B5As3Sb2 (space group C2), (100) surface, 7.8 Å film
functional: HSE
remark: doubtful: it includes the strain energy of another functional's geometry
surface energy: 1.72 J/m²

(110) ZnIr₂Zr surface (space group Fm3̄m), 8.9 Å film
functional: HSE12+SOC
remark: doubtful: it includes the strain energy of another functional's geometry
surface energy: 2.39 J/m²